Calculated properties

| crystal | symmetry | theory | formation energy per atom [eV/atom] |
|---|---|---|---|
| Mn2FeAl | F-43m | PET-OMat-S (machine-learned potential) | -0.19 |
| Y2PdAg | Fm-3m | PBEsol | -0.60 |
| LuRuIrGa2 | I-4m2 | HSE06 | -0.66 |
| full-Heusler HfPd2Sn | - | PBEsol | -0.74 |
| HfV3Si2C6 | P3m1 | optB88-vdW | -0.03 |
| Mg4Pb2Se5S | C2/m | PBEsol | -1.01 |
| TaPt2Ag | I4/mmm | HSE06 | -0.50 |
| BaSrGe2O6 | Fm-3m | PBEsol | -2.26 |